## OH⁻ attack on an InCl$_{2}$(H$_{2}$O)-SbH$_{2}$ cluster representing InSb with In–Sb bond rupture in aqueous medium, hydrolysis reaction, 3 additional explicit waters, etchant concentration 1 mol/L
ωB97M-V/SMD//B3LYP-D4 results
remark: this method missed its lab check; includes the metal's uptake of water; the metal may hold too few waters
electronic energy of the intermediate relative to the separated reactants (with the bond broken and no new group other than water on the metal): -12.9 kJ/mol